The V_Ga defect in Rh2O3(II)-type Ga2O3 was studied in r2SCAN with HSE06 band edges (remark: further charges may be stable), where its E(3−/2−) - E_VBM equals 2.38 eV and its E_CBM - E(3−/2−) equals 1.92 eV.